Simulation summary

We ran HSE on Cu8Ni4In3Sn in I4mm, tetragonal and found that its cell volume per atom is 13.7 Å^3/atom.

We ran SOGGA on Hg6TeSSe4 in Cm, monoclinic and found that its cell volume per atom is 28.9 Å^3/atom.

We ran HSE on distrontium cerium oxide in Pbam, orthorhombic and found that its cell volume per atom is 16.2 Å^3/atom.

We ran HSE on Sc3NO3 in P21/m and found that its cell volume per atom is 11.4 Å^3/atom.